Simulation summary

Q: What does r²SCAN+rVV10 give for an M-phase (P21/c) HfO2 (001) film with 6 layers of metal ions and vacuum on both sides (NH-for-O exchange at a coverage of 2 per 26 Å² on each surface) (remark: not checked against measurements)?
A: The mean bond length of N bound to 4 cations (at the surface) is 2.18 Å, the mean Bader charge of N bound to 4 cations (at the surface) is -1.72 e, the mean bond length of NH2 bound to 2 cations (at the surface) is 2.33 Å, the mean Bader charge of NH2 bound to 2 cations (at the surface) is -0.67 e, the mean bond length of O bound to 2 cations (at the surface) is 2.02 Å and the mean Bader charge of O bound to 2 cations (at the surface) is -1.29 e.

Task: estimate the r²SCAN+rVV10 result for an M-phase (P21/c) ZrO2 (-111) film with 5 layers of metal ions and vacuum on both sides (44 Å² surface cell, each side modified by 1 × (−3 O, +2 N)) (remark: not checked against measurements).
Answer: mean bond length of N bound to 4 cations (at the surface) 2.14 Å, mean Bader charge of N bound to 4 cations (at the surface) -1.67 e, mean bond length of O bound to 3 cations (at the surface) 2.18 Å and mean Bader charge of O bound to 3 cations (at the surface) -1.35 e

Task: estimate the r²SCAN+rVV10 result for a vacuum-separated Hf0.5Zr0.5O2 (001) slab containing 6 cation planes and constructed from the non-centrosymmetric orthorhombic structure (space group Pca2_1) (polar axis c, Hf and Zr in alternate planes, with 2 × (O replaced by NH) on each face per 26 Å² cell, faces named by its polarization as cut) (remark: not checked against measurements; the film left that phase as it relaxed, and what it became depends on the search).
Answer: mean bond length of N bound to 4 cations (at the polarization's positive face) 2.19 Å, mean Bader charge of N bound to 4 cations (at the polarization's positive face) -1.71 e, mean bond length of NH2 bound to 2 cations (at the polarization's positive face) 2.34 Å, mean Bader charge of NH2 bound to 2 cations (at the polarization's positive face) -0.68 e, mean bond length of O bound to 2 cations (at the polarization's positive face) 2.02 Å and mean Bader charge of O bound to 2 cations (at the polarization's positive face) -1.29 e

Q: What does r²SCAN+rVV10 give for a freestanding (0001)-oriented film of wurtzite AlN (P63mc, 7 cation layers thick) (2×2 periodicity, ion pairs adsorbed at 3 per 33 Å², OH⁻ on the positive side and H⁺ on the negative side) (remark: not checked against measurements)?
A: The mean bond length of N bound to 4 cations (at the polarization's positive face) is 1.91 Å, the mean Bader charge of N bound to 4 cations (at the polarization's positive face) is -2.37 e, the mean bond length of NH bound to 3 cations (at the polarization's positive face) is 2.01 Å, the mean Bader charge of NH bound to 3 cations (at the polarization's positive face) is -1.57 e, the mean bond length of NH2 bound to 2 cations (at the polarization's positive face) is 2.02 Å and the mean Bader charge of NH2 bound to 2 cations (at the polarization's positive face) is -0.82 e.